HSE predicts that a complex of a vacancy on the Ga sublattice and Sc at the Ga position in wurtzite GaN (No. 186) (charge 0, spin 3/2, about Cs symmetry, nucleus: Ga with 4 N at 1.93 to 1.95 Å, 1.93 Å from the atom with the most spin, mean of 2 alike) (remark: the isotropic part lacks core polarization) has a principal value of A(⁶⁹Ga) closest to zero of -32.9 MHz, an intermediate-magnitude principal value of the ⁶⁹Ga hyperfine tensor of -33.4 MHz and a ⁶⁹Ga principal hyperfine coupling constant (largest in magnitude) of -33.9 MHz.